First-principles data

Task: estimate the r²SCAN result for the Cu Σ17(410) GB with S substituted for Cu at the loose site.
Answer: grain boundary segregation energy per defect -1.08 eV, γ_GB 0.323 J/m2, excess volume per unit grain boundary area 0.982 Å and area-specific resistance 0.7663 fΩ m²